First-principles data

| crystal | symmetry | theory | B$_0$ [GPa] |
|---|---|---|---|
| K$_2$BaSnI$_6$ | R3 | PBEsol | 14 |
| InBiTe$_2$ | R3m | PET-OMAD-S (machine-learned potential) | 29 |
| ordered MgGe$_2$Te$_{0.5}$SSe$_{1.5}$ | Cm | PET-OMAD-S (machine-learned potential) | 57 |
| ZrSnTe4 | P3m1 | rVV10 | 28 |